Q: What does SOGGA give for SrBa2As2 (P-3m1)?
A: The enthalpy of formation is -1.0 eV atom⁻¹.

Task: estimate the WC result for InCd2AgS4 (I-42m).
Answer: mh* (harmonic average over directions) 0.272 m_0